First-principles data

1. La₂Zn₂O₅ [No. 15]: DFT-r2SCAN enthalpy of formation -2.69 eV/atom
2. NaMgSb [No. 129]: r2SCAN+rVV10 enthalpy of formation -0.65 eV/atom
3. NbMnSi [No. 189]: DFT-r2SCAN enthalpy of formation -0.60 eV/atom
4. Rb₂Se₅ [No. 19]: r2SCAN+rVV10 enthalpy of formation -0.71 eV/atom
5. Mg₂RuZn₃ [No. 166]: DFT-r2SCAN enthalpy of formation -0.24 eV/atom
6. vacancy-ordered double perovskite cesium hexabromostannate [No. 225]: DFT-r2SCAN enthalpy of formation -1.45 eV/atom
7. La₄Zn₃Bi₈ [No. 121]: r2SCAN+rVV10 enthalpy of formation -0.71 eV/atom
8. cadmium pyrovanadate [No. 2]: DFT-r2SCAN enthalpy of formation -2.17 eV/atom